First-principles data

formula; system; method; remark; result
NH-functionalized TiN(111) with all sites of the next N plane taken by NH; reaction N-H* + Ru(dmbd)(CO)3 → N-Ru(CO)3(dmbd·H)* (Ru(dmbd)(CO)3 = tricarbonyl(2,3-dimethylbutadiene)ruthenium), 0.93 nm² surface unit cell; RPBE//r2SCAN+rVV10; "r2SCAN+rVV10 missed its lab check on barriers; a structure isn't fully relaxed; crowded by its periodic images; the path was followed in a higher electronic state"; "surface reaction barrier starting from the adsorbed state 2.86 eV; apparent barrier (transition state vs. separated reactants) 3.21 eV"
α-cristobalite SiO₂(101) surface with 4.9 Si-H groups per nm²; reaction Si-H* + HfCp(NMe2)3 → Si-NMe2* + HfH(C5H5)(NMe2)2 (HfCp(NMe2)3 = (cyclopentadienyl)tris(dimethylamido)hafnium), 1.63 nm² surface unit cell; rev-vdW-DF2//r2SCAN+rVV10; r2SCAN+rVV10 missed its lab check on barriers; "surface reaction barrier starting from the adsorbed state 0.85 eV; apparent barrier (transition state vs. separated reactants) 0.29 eV"
wurtzite CoO(0001) with 5.7 bridging OH per nm² (a model of cobalt's native oxide); "reaction Ru(PhEt)(Et-chd) → C16H21Ru* + H* (by C-H scission, and then H2O leaves to the gas, taking the surface's OH with it; Ru(PhEt)(Et-chd) = (1-ethyl-1,4-cyclohexadiene)(ethylbenzene)ruthenium), 1.40 nm² cell"; HSE06-D3(BJ)//r2SCAN+rVV10; "r2SCAN+rVV10 missed its lab check on barriers; a lower path may exist; crowded by its periodic images"; surface reaction barrier starting from the adsorbed state 1.34 eV
Si(100)-(2×1), with one Cl on each dimer atom; reaction Ru(PhEt)(Et-chd) → Ru(PhEt)* + Et-chd (Ru(PhEt)(Et-chd) = (1-ethyl-1,4-cyclohexadiene)(ethylbenzene)ruthenium), 1.18 nm² cell; HSE06-D3(BJ)//r2SCAN+rVV10; "r2SCAN+rVV10 missed its lab check on barriers; a lower path may exist; a spin crossing wasn't calculated; an electron probably moves on adsorption; crowded by its periodic images; its electronic state is in doubt"; surface reaction barrier starting from the adsorbed state 1.66 eV
Co(0001) (clean surface); reaction CoCp(CO)2 → Co(CO)2* + C5H5* (CoCp(CO)2 = dicarbonyl(cyclopentadienyl)cobalt), 0.84 nm² surface unit cell; rev-vdW-DF2//r2SCAN+rVV10; "r2SCAN+rVV10 missed its lab check on barriers; a higher saddle may lie on the way; a lower path may exist; a structure isn't fully relaxed; an unconfirmed saddle; other bonds change too"; "surface reaction barrier starting from the adsorbed state 0.30 eV; apparent barrier (transition state vs. separated reactants) -2.24 eV; maximum activation energy from any minimum along the reaction path 0.04 eV"
OH-terminated disordered RuO₂ layer on Ru(0001) at 3.8 OH/nm², modelling native ruthenium oxide; reaction O-H* + HfCp(OMe)3 → O-Hf(OMe)3* + CpH (HfCp(OMe)3 = (cyclopentadienyl)trimethoxohafnium), 1.57 nm² surface unit cell; RPBE//r2SCAN+rVV10; "r2SCAN+rVV10 missed its lab check on barriers; includes a change of the surface's moments; includes a rearrangement of the surface; its electronic state is in doubt; one patch of a glass that a learned potential made"; surface reaction barrier starting from the adsorbed state 1.23 eV
β-Si3N4(0001) with 6.0 Si-H and 6.0 NH per nm²; reaction MoF6 → MoF5* + F* (opening one of the surface's Si-N bonds), 1.50 nm² cell; optB88-vdW//r2SCAN+rVV10; "r2SCAN+rVV10 missed its lab check on barriers; includes a rearrangement of the surface; the adsorbed molecule has a nearly broken bond; the path was followed in a higher electronic state"; surface reaction barrier starting from the adsorbed state 2.78 eV
amorphous HfO₂ with an OH density of 6.7 nm⁻² and an adsorbed O-Ru(dmpd)* left by O-H* + Ru(dmpd)2 with loss of Hdmpd; reaction Ru(dmpd)* + H2 → RuH(dmpd)* + H* (with that H on an atom that held the fragment), 1.19 nm² surface unit cell; HSE06-D3(BJ)//r2SCAN+rVV10; "not checked against measurements; one patch of a glass that a learned potential made; the precursor's own reaction is doubtful"; "surface reaction barrier starting from the adsorbed state 0.85 eV; apparent barrier (transition state vs. separated reactants) 0.48 eV"
Pt(111) (clean surface); "reaction C4H7O* → C4H6O + H* at a full inhibitor layer of butanal (bound by butanal → C4H7O* + ½ H2; 5.4 per nm²), 1.67 nm² surface unit cell"; rev-vdW-DF2//r2SCAN+rVV10; "r2SCAN+rVV10 missed its lab check on layers' densities and losses; the reference surface relaxed to a lower form"; "barrier height 1.04 eV; energy change of reaction, with the products still adsorbed 0.38 eV"
Si0.5Ge0.5(100)-(2×1), with one H on each dimer atom; reaction Si-H* + Si3H8 → Si-SiH(SiH3)2* + H2, 1.22 nm² cell; optB88-vdW//r2SCAN+rVV10; "r2SCAN+rVV10 missed its lab check on barriers; one random arrangement of the alloy"; "surface reaction barrier starting from the adsorbed state 1.95 eV; apparent barrier (transition state vs. separated reactants) 1.36 eV"
a-MoO₃ surface (4.1 OH nm⁻²) representing the native oxide of molybdenum; "reaction Ru(EtCp)2 → C14H17Ru* + H* (by C-H scission; Ru(EtCp)2 = bis(ethylcyclopentadienyl)ruthenium) at a full inhibitor layer of ethanol (bound by EtOH + OH* → C2H5O* + H2O; 3.4 per nm²), less one molecule per cell,, 1.46 nm² surface unit cell"; optB88-vdW//r2SCAN+rVV10; "not checked against measurements; from a constrained structure, not a true saddle; its electronic state is in doubt; one patch of a glass that a learned potential made; the adsorbed precursor is ionized, so this holds only at about one per cell"; surface reaction barrier starting from the adsorbed state 1.41 eV
Ru(0001) (clean surface); "reaction C5H14NSi* → CH2* + C4H12NSi* at a full inhibitor layer of (dimethylamino)trimethylsilane (bound by SiMe3(NMe2) → SiC5H14N* + ½ H2; 1.9 per nm²), 1.57 nm² surface unit cell"; RPBE//r2SCAN+rVV10; "r2SCAN+rVV10 missed its lab check on layers' densities and losses; a lower path may exist"; barrier height 0.37 eV